amorphous SiO<sub>2</sub> with 4.1 OH/nm², reaction O-H* + Ru(tmm)(CO)3 → O-Ru(CO)3(tmm·H)* (Ru(tmm)(CO)3 = tricarbonyl(trimethylenemethane)ruthenium) at a full inhibitor layer of acetic acid (bound by AcOH + OH* → C2H3O2* + H2O; 3.4 per nm²), less one molecule per cell,, A = 1.45 nm² per cell by rev-vdW-DF2//r2SCAN+rVV10 (remark: not checked against measurements; one patch of a glass that a learned potential made; the slab has a lower form) -> transition-state energy referenced to the reactants at infinite separation 0.79 eV, activation barrier from the adsorbed state 1.32 eV, shift of the transition-state energy by the inhibitor, inhibited less uninhibited surface, each at its best site 0.55 eV, reaction energy to the adsorbed products, relative to the separated reactants -0.29 eV
amorphous InGaZnO<sub>4</sub> with 6.9 OH/nm², reaction O-H* + HfCl4 → O-HfCl3* + HCl at a full inhibitor layer of aniline (bound by aniline + OH* → C6H6N* + H2O; 4.3 per nm²), less one molecule per cell,, A = 1.16 nm² per cell by rev-vdW-DF2//r2SCAN+rVV10 (remark: not checked against measurements; from a constrained structure, not a true saddle; one patch of a glass that a learned potential made; the slab has a lower form) -> transition-state energy referenced to the reactants at infinite separation -0.13 eV, activation barrier from the adsorbed state 0.91 eV, shift of the transition-state energy by the inhibitor, inhibited less uninhibited surface, each at its best site 1.31 eV
amorphous Al<sub>2</sub>O<sub>3</sub> with 7.2 OH/nm², reaction O-H* + GaCl3 → O-GaCl2* + HCl at a full inhibitor layer of (dimethylamino)trimethylsilane (bound by SiMe3(NMe2) + H* → SiC3H9* + C2H7N; 2.7 per nm²), A = 1.11 nm² per cell by r2SCAN+rVV10 (remark: not checked against measurements; one patch of a glass that a learned potential made; the slab has a lower form) -> transition-state energy referenced to the reactants at infinite separation -0.13 eV, activation barrier from the adsorbed state 1.20 eV, shift of the transition-state energy by the inhibitor, inhibited less uninhibited surface, each at its best site 0.84 eV, reaction energy to the adsorbed products, relative to the separated reactants -0.53 eV, overall reaction energy, separated reactants to separated products -0.19 eV
clean W(110), reaction HfCl4 → HfCl3* + Cl* at a full inhibitor layer of butanal (bound by butanal → C4H7O* + ½ H2; 4.0 per nm²), less one molecule per cell,, A = 1.48 nm² per cell by r2SCAN+rVV10 (remark: not checked against measurements) -> transition-state energy referenced to the reactants at infinite separation -2.31 eV, activation barrier from the adsorbed state 0.06 eV, shift of the transition-state energy by the inhibitor, inhibited less uninhibited surface, each at its best site 0.71 eV, reaction energy to the adsorbed products, relative to the separated reactants -2.69 eV
a-HfO<sub>2</sub>, reaction Hf-O + H2O → Hf-OH + H-O of one molecule with one Hf-O bond, single representative site, r(Hf–O) = 2.2 Å, 6 O on the attacked Hf, 4 Hf on the leaving O, angles to the bond 99°/102°/105° by r2SCAN+rVV10 (remark: barely checked against measurements; a learned potential made the glass; other bonds change too; probably about 0.2 eV too low, to judge by coupled cluster on molecules; the search is unsure in glasses with a metal; the attacked bond doesn't fully break; a higher saddle may lie on the way) -> transition-state energy relative to the gas-phase molecule and pristine glass 1.68 eV
clean Ru(0001), reaction HfI4 → HfI4* (between the inhibitors) at a full inhibitor layer of 3-hexyne (bound by hexyne → C6H9* + ½ H2; 3.2 per nm²), less one molecule per cell,, A = 1.57 nm² per cell by r2SCAN+rVV10 (remark: not checked against measurements; the inhibitors move aside, over an unknown barrier; the top may be a constrained point on the way into the layer) -> transition-state energy referenced to the reactants at infinite separation -0.23 eV, activation barrier from the adsorbed state 0.33 eV
clean Cu(111), reaction [C6H5N]H* + SiH3(NiPr2) → [C6H5N]SiH3* + HNiPr2 (SiH3(NiPr2) = (diisopropylamino)silane) at a full inhibitor layer of aniline (bound by aniline → C6H6N* + ½ H2; 5.4 per nm²), A = 1.48 nm² per cell by optB88-vdW//r2SCAN+rVV10 (remark: not checked against measurements; from a constrained structure, not a true saddle) -> transition-state energy referenced to the reactants at infinite separation 6.18 eV, activation barrier from the adsorbed state 6.77 eV
clean C54-TiSi<sub>2</sub>(001) surface, reaction MoO2Br2 → MoOBr2* + O*, A = 1.57 nm² per cell by rev-vdW-DF2//r2SCAN+rVV10 (remark: r2SCAN+rVV10 missed its lab check on barriers; a higher saddle may lie on the way; its electronic state is in doubt; other bonds change too; the slab has a lower form) -> transition-state energy referenced to the reactants at infinite separation -5.12 eV